Simulation summary

crystal	case	method	remark	spin-up minus spin-down s-electron count in the atomic PAW sphere [electrons]	atomic p spin population (PAW sphere) [electrons]	on-site d spin population (PAW sphere) [electrons]
low-density amorphous InGaZnO4 (5.24 g/cm³)	Zn atom (neighbours O at 1.97, 2.02, 2.04 and 2.09 Å; H at 1.74 Å; nearest metal In at 2.99 Å; 1.74 Å from the defect) at interstitial H (charge 0; as H on metal; nearest metals Zn at 1.7 Å, Zn at 2.3 Å, Zn at 2.9 Å, Ga at 3.1 Å and In at 3.4 Å)	LAK on r2SCAN geometries	a learned potential made the glass; this form is never the stable one in HSE06	-0.001	0.008	0.081